Computed values

With hybrid DFT (HSE06), we obtain for MgZn5Se6 (R3) a calculated direct gap E_g,dir of 2.612 eV.